Q: What does r2SCAN+rVV10 give for the (11-20) surface of Ga2AlN3 (space group P3m1) (8.0 Å film) (remark: doubtful: it includes the strain energy of another functional's geometry)?
A: The γ_surf is 2.34 J/m².

Task: estimate the DFT (PBEsol) result for a (100)-oriented Ca₄PSbO surface (space group I4mm, #107) (11.3 Å slab).
Answer: γ_surf 0.89 J/m²